Simulation summary

Sr-substituted polar orthorhombic HfO2 with Sr on 3.12% of cation sites and 1.56% of the O sites vacant to compensate it, (111) film at +2% biaxial strain, one quasi-random Hf31SrO63 cell, single domain, axis 1 the long one and 3 along the polarization as counted from fluorite; r²SCAN (remark: not checked against measurements); piezoelectric coefficient e33: -1.47 C/m2; piezoelectric coefficient e31: -2.97 C/m2; piezoelectric coefficient e32: -1.84 C/m2; piezoelectric coefficient e15: -0.60 C/m2; piezoelectric coefficient e24: 0.44 C/m2
PSG with a 1:8 P:Si atomic ratio (modeled as Si32P4O74), reaction Si-O + NH3 → Si-NH2 + H-O of one molecule with one Si-O bond, at one 1.65 Å bond picked for a low transition state, with the attacked Si bonded to 4 O, and the leaving O to 1 P and 1 Si at an angle of 153° to the bond; r2SCAN+rVV10 (remark: not checked against measurements; the glass is a bond-switching model); pre-reaction complex (PRC) formation energy from the free gas molecule and the empty glass host: -0.61 eV
ordered In0.125Al0.875N in Cm, O dopant on a N site (ON), an ordered alloy, on the 4b site with 3 Al + 1 In neighbours at a mean 1.92 Å; HSE (remark: a lower state may be missing; a charge may not be stable; this method missed its lab check on levels); luminescence band width at 300 K for capture of a hole by the defect with charge 0: 0.67 eV
monoclinic HfO2 in P21/c, complex formed by a C dopant on an O site and a Ca dopant on a Hf site (CO–CaHf), charge +2, at a 3-fold site of O, C1 symmetry, local vibrational mode: the 2nd highest of 2, mainly a stretch of O-C; PBEsol at r2SCAN's lattice (remark: its lab check passed, but had no case like this); ω_harm: 1129 cm-1
SiOCH, modeled as methylated amorphous SiO2 with 2.8 Si-CH3 and 1.4 OH per nm², reaction O-H* + HfI4 → O-HfI3* + HI, 1.45 nm² cell; rev-vdW-DF2//r2SCAN+rVV10 (remark: not checked against measurements; one patch of a glass that a learned potential made; the slab may have a lower form); reaction energy with the products still adsorbed, referenced to the separated reactants: -0.71 eV; reaction energy from the separated reactants to the separated products: -0.37 eV; reaction energy from the separated reactants to the separated products, with the surface annealed: -0.54 eV; energy of desorption of the volatile product: 0.34 eV
SiH2(NMe2)2 adsorbed on β-Si3N4(0001) with 6.0 NH2 and 6.0 NH per nm², coverage 0.67 per nm², intact; r2SCAN+rVV10; Bader charge on the adsorbate (net, positive for electron loss): -0.02 e; vacuum-level change caused by the adsorbate: 0.34 eV
MoBr3 in P63/mcm; rev-vdW-DF2 (remark: not checked against measurements; has imaginary modes; open d shells are described poorly without a U); Δ_fH at T = 298 K, harmonic, referenced to Mo(s) + Br2(g) at p(Br2) = 1 bar: -0.759 eV atom⁻¹
surface of amorphous InGaZnO4, initially clean, on which O atoms at an areal density of 3.4 nm⁻² have each been replaced with 2 Br, 1.16 nm² cell; r2SCAN+rVV10 (remark: a rebuilt layer, which a real surface needn't reach; one patch of a glass that a learned potential made); surface-modification-induced change in vacuum level relative to the electrostatic potential at the slab center: 0.20 eV
bilayer of H-MoSTe (Te-Mo-S from the bottom) on WSe2 midway between AbA BaB and AbA CbC stacking, sites lettered from the bottom, anions in capitals, strained to a common lattice; r2SCAN+rVV10 (remark: not checked against measurements); ΔE relative to AbA BaB stacking: 28.04 meV per unit cell; van der Waals gap (distance between facing atomic planes): 3.622 Å; electrostatic potential step Δφ across the slab (vacuum above minus below): -1451.2 mV
bare Ru(0001), ordered monolayer of the phosphonic acid C12H27O3P (R-PO(OH)2 → RPO3* + H2, R = dodecyl), 3.97 molecules per nm², 1 per cell; rev-vdW-DF2 (remark: not checked against measurements); reaction energy per molecule relative to the uncoated surface and gas-phase molecules (negative = favorable): -2.87 eV; reaction energy per unit area relative to the uncoated surface and gas-phase molecules (negative = favorable): -11.4 eV/nm²; substrate workfunction (WF) before SAM deposition: 5.34 eV
(Zn, Hf) co-doped layered hexagonal GaN with 12.5% Zn and 12.5% Hf on the cation sites, layers held flat, stress-free, one quasi-random Ga36Zn6Hf6N48 cell; r2SCAN+rVV10; cell volume normalised by the number of cation sites: 23.06 Å3; axial ratio c/a: 1.398
SiO2/4H-SiC structure (polar faces) after nitridation, Si atom (bonded to 2 O at 1.64 to 1.68 Å, 1 N at 1.76 Å and 1 C at 1.92 Å; 1.8 Å from the defect's centre; 2.2 Å into the amorphous SiO2 from the interface at the Si face (0001) of 4H-SiC) at an O vacancy (charge +2; 2.0 Å into the amorphous SiO2 from the interface at the Si face (0001) of 4H-SiC) in a stack; r2SCAN ΔSCF on HSE06 geometries (remark: atoms' shifts narrowly missed their lab check; one small model of the interface; atoms move off their sites; the frozen core made Si's shifts 12% too large in test molecules; includes this model's interface dipole); Si 2p binding energy minus its average over interior sites of the 4H-SiC without the defect: 2.13 eV
HCN* → CH* + N* on Ni/Si-terminated NiSi(111); optB88-vdW//rev-vdW-DF2 (remark: the same calculation in rev-vdW-DF2 missed its lab check); activation energy from the adsorbed reactant: 1.39 eV; apparent activation barrier, referenced to the gas-phase reactant: -0.67 eV
M-phase (P21/c) Hf0.5Zr0.5O2 (010) film with 6 layers of metal ions and vacuum on both sides, Hf and Zr in alternate planes, with 2 HCl taken up on each face per 27 Å² cell; r2SCAN+rVV10 (remark: not checked against measurements; sensitive to the arrangement of H; the k-mesh can miss a band edge); bulk-referenced electron affinity (average of the two surfaces): 4.21 eV
AlN(0001), with NH2 on three in four of the top Al atoms and NH3 on the rest, C atom (in C4HF5; bonded to 2 F and C, and to N of the surface) of reacted hexafluorobutadiene (split into C4HF5 (with H from the slab, on N) and F (with no bond to the surface)), coverage 1.00 per nm²; PBEsol ΔSCF on r2SCAN+rVV10 geometries (remark: not checked against measurements; the slab has an unscreened polarization field; other products may be lower); C 1s core-level shift with respect to C bound to 2 F and another C in gaseous C4F6: -2.27 eV
clean alpha-phase Al2O3(0001) substrate after HI adsorption, coverage 0.73 per nm², intact; r2SCAN+rVV10 (remark: at best metastable, as a reacted form is lower in r2SCAN+rVV10); deformation energy of the surface: 0.11 eV; E_def(adsorbate): 0.00 eV; interaction energy of adsorbate and substrate frozen in their adsorbed geometries: -0.67 eV; E_c^nl contribution to E_ads: -0.16 eV; ΔZPE_ads: 0.03 eV; highest harmonic vibrational frequency of the adsorbate: 2289 cm-1
HfO2/Si(001) interface, O atom (bonded to 3 Hf at 1.99 to 2.32 Å; 3.3 Å from the defect's centre; 3.0 Å into the amorphous HfO2 from the interface) at an O vacancy (charge +2; 4.2 Å into the amorphous HfO2 from the interface) in a stack; PBEsol ΔSCF on HSE06 geometries (remark: atoms' shifts narrowly missed their lab check; one small model of the interface; includes a wider rearrangement of the stack; atoms move off their sites; the defect has rebonded away from its first site; not converged with the cell's size); ΔBE (O 1s, same atom, with defect minus without): 1.02 eV; contribution of initial-state effects to the oxygen 1s XPS shift compared with the same atom without the defect: 1.09 eV; contribution of final-state screening to the oxygen 1s XPS shift compared with the same atom without the defect: -0.07 eV
organosilicate glass (SiCOH) with 25% of its bridges as Si-CH2-Si (Si32C16O48H32 model), one Ne atom; PBE0-D3(BJ) on r2SCAN+rVV10 geometries (remark: not checked against measurements; the glass is a bond-switching model); median activation energy of permeability for 5 model cells (peak of the lowest-barrier path across the glass, gas-phase reference): 0.28 eV; median migration energy E_m of 5 model cells (deepest site to the peak of the lowest-barrier path across the glass): 0.35 eV
amorphous In-Ga oxide (In:Ga = 1:1), O atom (neighbours Ga at 1.87 Å (which has 4 O), In at 2.12 Å (5 O), In at 2.13 Å (4 O); 2.33 Å from the defect) at an O vacancy (charge +1; the missing O was bonded to 2 In and 1 Ga; nearest metals Ga at 1.7 Å, In at 1.9 Å, In at 2.7 Å, Ga at 3.1 Å and Ga at 3.2 Å); r²SCAN (remark: a learned potential made the glass; this form is never the stable one in HSE06); s-channel spin population in the atom's projector augmented-wave sphere: 0.005 electrons; p-orbital spin population in the atom's PAW sphere: 0.062 electrons
splitting of Ir(C2H4)(CO)3* into co-products Ir(CO)3* and C2H4* on the (111) face of iridium; rev-vdW-DF2 (remark: this method puts whole depositions too far uphill; a ligand is bound by another atom than usual); reaction energy at infinite separation of the adsorbed species: 0.05 eV
gaseous [(ZnF2)2]⁻, doublet, rearranged, anion of: zinc difluoride dimer; ωB97X-D3(BJ); zero-point vibrational energy: 0.213 eV; harmonic wavenumber of the lowest-frequency vibration: 103 cm-1; highest harmonic frequency ω_max: 570 cm-1
wurtzite GaN, complex formed by a Sc dopant on a Ga site and a missing N atom (ScGa–VN), net spin 1 μB at charge 0 and 2 μB at charge -1; DD-r2SCAN (remark: the spin is unsure); generalized coordinate change ΔQ, charge states 0/-1: 2.20 amu^½ Å; largest single-atom relaxation between charge states 0 and -1: 0.13 Å
gaseous ReO3(NH2), name: amidotrioxorhenium; binary-encounter-Bethe (BEB) theory on Hartree-Fock orbitals with an ωB97M-V threshold (remark: not checked against measurements; Hartree-Fock's electronic state may differ from DFT's); total electron-impact ionization cross section at 100 eV: 9.59 Å²; total electron-impact ionization cross section at 200 eV: 8.36 Å²; total electron-impact ionization cross section at 500 eV: 5.28 Å²; total electron-impact ionization cross section at 1000 eV: 3.30 Å²
wz-ZnO:Li,B with 8.33% Li and 8.33% B as percentages of all cation sites, stress-free, one quasi-random Zn40Li4B4O48 cell, single domain; LDA (remark: not checked against measurements); piezoelectric coefficient e33: 1.45 C/m2; piezoelectric coefficient e31: -0.42 C/m2; piezoelectric coefficient e15: -0.44 C/m2; e31,f piezoelectric coefficient of a substrate-clamped film: -1.08 C/m2